First-principles data

* perovskite NiLaO3 (space group No. 167), vanadium incorporated on the lanthanum sublattice, 1 in 8: DFT-LDA (remark: doubtful) density of states within about 0.4 eV of the Fermi energy 0.434 states/eV per atom, total magnetization of the cell 0.000 μ_B, maximum spin magnetic moment on a single atom 0.000 μ_B
* ordered BaMg0.75Zn0.25 (space group No. 123), neutral antisite zinc on the magnesium sublattice (next to 8 Ba and 6 Mg), 32-atom cell: r2SCAN+SOC density of states within about 0.4 eV of the Fermi energy 0.895 states/eV per atom
* C40 TaSi2 (space group P6422): SG4 density of states within about 0.4 eV of the Fermi energy 0.303 states/eV per atom
* Sn3GaRh4Ca2 (space group No. 21): DFT (PBEsol) density of states within about 0.4 eV of the Fermi energy 0.498 states/eV per atom
* CoTiSi (space group No. 12): DFT (r2SCAN) density of states within about 0.4 eV of the Fermi energy 0.645 states/eV per atom
* Sc2RuAgC (space group P4/mmm), Au substituting for Ru, 1 in 6: r2SCAN+rVV10 density of states within about 0.4 eV of the Fermi energy 0.434 states/eV per atom
* AgMg5Ba6 (space group No. 65): r2SCAN+SOC density of states within about 0.4 eV of the Fermi energy 0.919 states/eV per atom
* TaNb2WCo12 (space group P3m1), Hf substituting for Nb (site 1 of 2), 1 in 6: DFT (PBEsol) density of states within about 0.4 eV of the Fermi energy 1.026 states/eV per atom
* Ag2Al (space group Cm): DFT-LDA density of states within about 0.4 eV of the Fermi energy 0.273 states/eV per atom
* HfNi2B2 (space group I4/mmm), neutral B-on-Ni antisite, 25-atom cell: r2SCAN+rVV10 density of states within about 0.4 eV of the Fermi energy 0.487 states/eV per atom
* NpAs2 (space group P4/nmm), neutral As vacancy (5-fold site), 24-atom cell: DFT (PBEsol) density of states within about 0.4 eV of the Fermi energy 2.033 states/eV per atom, spin polarization near the Fermi level 81.38 %, total magnetization of the cell 25.2 μ_B, maximum spin magnetic moment on a single atom 3.050 μ_B
* Nb3W3Mo (space group Cm), neutral Mo-on-Nb antisite (site 2 of 3), 28-atom cell: HISS density of states within about 0.4 eV of the Fermi energy 0.478 states/eV per atom
* ordered PtSe1.8Te0.2 (space group No. 156): DFT (r2SCAN) density of states within about 0.4 eV of the Fermi energy 0.252 states/eV per atom
* V5Nb5TiTa (space group No. 10): DFT (r2SCAN) density of states within about 0.4 eV of the Fermi energy 1.444 states/eV per atom
* BiSr4P2 (space group No. 122), lead incorporated on the bismuth sublattice, 1 in 4: rev-vdW-DF2 density of states within about 0.4 eV of the Fermi energy 0.645 states/eV per atom
* full-Heusler GaMnCo2, hafnium incorporated on the manganese sublattice, 12.5% Hf: r2SCAN+rVV10 density of states within about 0.4 eV of the Fermi energy 0.715 states/eV per atom, spin polarization near the Fermi level 14.05 %, total magnetization of the cell 31.48 μ_B, maximum spin magnetic moment on a single atom 3.067 μ_B